First-principles data

TlNa₂AsSe₄ [I4̄2m] / DFT (PBEsol) (remark: doubtful) / hole effective mass (harmonic mean over directions): 0.925 m_e
Mg2Ge2P3As [C2] / vdW-DF3-opt1 / hole effective mass (harmonic mean over directions): 0.241 m_e
La₂CN₂O₂ [P3̄m1] / DFT (LDA) (remark: doubtful) / hole effective mass (harmonic mean over directions): 1.988 m_e
CaRbCO₃F [P6̄m2] / DFT (PBEsol) (remark: doubtful) / hole effective mass (harmonic mean over directions): 1.505 m_e
Li₂RbSb [R3̄m] / mBEEF / hole effective mass (harmonic mean over directions): 0.370 m_e
HfBaP₂O₈ [P3̄m1] / DFT (r2SCAN) (remark: doubtful) / hole effective mass (harmonic mean over directions): 2.059 m_e
HgNa₂SiS₄ [I4̄2m] / MS1 / hole effective mass (harmonic mean over directions): 1.446 m_e
B₂NP [Pmn2₁] / HLE17 / hole effective mass (harmonic mean over directions): 0.405 m_e